Simulation summary

Calculations on gas-phase protolytic ligand exchange between HfCl4 and CH3CH(CH3)OH forming Hf(CH3CH(CH3)O)Cl3 and HCl with ωB97X-D3(BJ) yield an entropy of reaction at 298 K and 1 bar of -1.6 J/(mol K) and a ΔZPE of reaction of -11.4 kJ mol⁻¹.
With ωB97X-D3(BJ), we obtain for the gas-phase oxidative addition of PH3 to RhCl(CO)2 to form RhH(PH2)Cl(CO)2 (remark: a species has a lower, rearranged form; the bond is only partly broken in the product) an entropy of reaction at 298 K and 1 bar of -149.0 J/(mol K) and a ΔZPE of reaction of 4.5 kJ mol⁻¹.